| Compound | Space group | Case | Method | Net spin moment of the cell [μB] | Largest spin moment on one atom [μB] |
|---|---|---|---|---|---|
| MoSi2-type FeAl2 | I4/mmm | neutral H interstitial, 27-atom cell | PBE | 1 | 0.169 |